{"compound": "Al2As3Ga", "space_group": "No. 119", "system": "+2% uniaxial strain along [001], other dimensions held", "method": "HSE06", "calculated electronic band gap [eV]": 2.0}
{"compound": "half-Heusler PtSnZr", "system": "+1.5% uniaxial strain along [001]", "method": "PET-OMAD-S (machine-learned potential)", "remark": "without LO-TO splitting", "ω_max(Γ) [cm^-1]": 188}
{"compound": "Co3InN", "space_group": "No. 221", "method": "LDA (VWN)", "magnetic moment per atom [Bohr magnetons per atom]": 0.5}
{"compound": "Al6HfOs3Ti2", "space_group": "No. 44", "method": "vdW-DF3-opt1", "cell volume per atom [Å^3/atom]": 15}
{"compound": "chalcopyrite CuInS2", "space_group": "I-42d", "system": "-3% biaxial strain in the (100) plane", "observed": "unstrained CuInS2 (chalcopyrite, I-42d): band gap 1.5 eV", "method": "HSE06", "calculated electronic band gap [eV]": 1.3}
{"compound": "15R-SiC", "space_group": "R3m", "system": "+1.6% uniaxial strain along [11-20], other dimensions held", "method": "HSE06", "minimum optical phonon frequency ω_min at the Γ point (imaginary modes negative) [cm^-1]": 168.7}
{"compound": "BaO3P", "space_group": "No. 12", "method": "PBEsol", "remark": "doubtful: it relaxed to a cell whose proportions differ from the given one's by over 8%", "minimum optical phonon frequency ω_min at the Γ point (imaginary modes negative) [cm^-1]": -413.6}
{"compound": "P2TiW", "space_group": "No. 164", "method": "SOGGA", "minimum optical phonon frequency ω_min at the Γ point (imaginary modes negative) [cm^-1]": 209.7}
{"compound": "InGa3Sb2As2", "space_group": "P3m1", "method": "PET-OMat-S (machine-learned potential)", "C44 [GPa]": 24.01, "νH": 0.254, "empirical Vickers hardness estimate [GPa]": 4.243, "longitudinal wave velocity of the polycrystalline aggregate [km s⁻¹]": 4.031, "transverse sound velocity vt of the polycrystalline aggregate [km s⁻¹]": 2.315, "Debye temperature from elastic constants [K]": 250.9}
{"compound": "LuSe8V2Y", "space_group": "No. 82", "system": "+1.5% biaxial strain in the (001) plane, other dimensions held", "method": "r2SCAN", "remark": "without LO-TO splitting", "ω_max(Γ) [cm^-1]": 336}
{"compound": "FeGa", "space_group": "Pm-3m", "method": "r2SCAN+SOC", "magnetic moment per atom [Bohr magnetons per atom]": 1.1}
{"compound": "Be2CdS5Zn2", "space_group": "No. 160", "system": "at 16 GPa", "method": "HSE06", "calculated minimum direct energy gap [eV]": 3.417}
{"compound": "CuInSn", "space_group": "No. 131", "method": "PET-MAD-S 1.6 (machine-learned potential)", "cell volume per atom [Å^3/atom]": 21}
{"compound": "As2Na2Th", "space_group": "No. 164", "method": "HSE06", "minimum optical phonon frequency ω_min at the Γ point (imaginary modes negative) [cm^-1]": 101.0}
{"compound": "Li2O", "space_group": "Pnma", "system": "+1.2% biaxial strain in the (001) plane", "method": "PBEsol", "calculated minimum direct energy gap [eV]": 5.535}
{"compound": "AtPZn2", "space_group": "No. 122", "method": "LDA", "calculated minimum direct energy gap [eV]": 1.147}
{"compound": "BaO18Sr5Zr6", "space_group": "No. 187", "method": "rigid-ion Morse (force field)", "highest Γ-point phonon frequency of the simulation cell [cm^-1]": 993.5}
{"compound": "I6LuSb", "space_group": "No. 5", "system": "+2% biaxial strain in the (001) plane, other dimensions held", "method": "rVV10", "remark": "without LO-TO splitting", "ω_max(Γ) [cm^-1]": 148}
{"compound": "LiS2Y", "space_group": "No. 141", "system": "-1.6% biaxial strain in the (001) plane", "method": "r2SCAN", "strain component in the direction normal to (001) [%]": 1.400}
{"compound": "AgGa2S3I", "space_group": "Cm", "method": "HSE06", "calculated minimum direct energy gap [eV]": 2.146}
{"compound": "AlAsBiIn", "space_group": "No. 59", "method": "PBEsol", "G_VRH [GPa]": 23.46, "VRH-averaged elastic modulus E [GPa]": 62.46, "νH": 0.331, "longitudinal wave velocity of the polycrystalline aggregate [km s⁻¹]": 3.545, "transverse sound velocity vt of the polycrystalline aggregate [km s⁻¹]": 1.781, "Debye temperature from elastic constants [K]": 206.5}
{"compound": "Cl6HfLi2", "space_group": "No. 148", "system": "-3% uniaxial strain along [11-20]", "method": "rVV10", "cell volume per atom [Å^3/atom]": 22}
{"compound": "Hf2O8PbSn", "space_group": "No. 5", "method": "revTPSS", "remark": "doubtful: it includes the strain energy of another functional's geometry", "alloy formation enthalpy from the C2/c parent compounds HfSnO4 and HfPbO4 [meV atom⁻¹]": 7.141}
{"compound": "AlTa2Zn", "space_group": "No. 38", "system": "+2% biaxial strain in the (001) plane", "method": "PET-MAD-S 1.6 (machine-learned potential)", "minimum optical phonon frequency ω_min at the Γ point (imaginary modes negative) [cm^-1]": 78.91}